Computed values

[r²SCAN+rVV10] Bi4PtMg10 in I4/m, #87: energy spacing of the two uppermost valence bands = 0.00 eV
[r²SCAN+U shifted to the HSE06 gap] MnAsO4 in Pnc2, #30: theoretical excess of the optical onset over the energy gap = 0.36 eV, E_onset (direct absorption, α = 10/μm) = 3.30 eV, direct optical absorption coefficient α at λ = 589 nm = 0.16 per μm, ideal PCE at 0.5 μm absorber thickness (direct transitions only) = 14.6 %
[r2SCAN meta-GGA] NASICON-type Na3Sc2P3O12 in Cc, #9: bulk elastic modulus = 88 GPa
[r2SCAN meta-GGA] NaIr4P12 in Im-3: N(EF) with SOC = 0.45 per eV per atom, atomization energy per atom with SOC = 4.66 eV/atom
[r2SCAN meta-GGA] Fe3ScGe2 in P6_3/mmc, #194: number of electrons in occupied 4p states per Ge atom = 3.3, DOS-weighted average of E − EF over occupied Ge 4p states = -3.73 eV
[r²SCAN+rVV10] K3AuSe13 in P2/c: closest Se–Se contact distance = 2.35 angstrom, NN Au–Se separation = 2.48 angstrom, NN K–Se separation = 3.24 angstrom
[r2SCAN meta-GGA] SnRuCa2N in P4/mmm, #123: formation energy = -0.6 eV/atom
[r²SCAN+rVV10] C12H8F6O3 in P-1, #2: atomic volume = 10 A^3/atom
[r2SCAN meta-GGA] Nb12MoIn3 in Pmmm: atomic volume = 18 A^3/atom
[r2SCAN meta-GGA] Y3ScZn8 in R3m: density of states at the Fermi level = 0.58 per eV per atom
[HSE06 hybrid DFT] ZnAgTl2F6 in I4/mmm, #139: largest unsigned sphere-projected magnetic moment among silver sites = 0.62 μB
[r2SCAN meta-GGA] Eu5Li2O8 in C2/m, #12: Bader partial charge averaged over Li sites = 0.87 e, Bader partial charge averaged over Eu sites = 1.93 e, Bader partial charge averaged over O sites = -1.43 e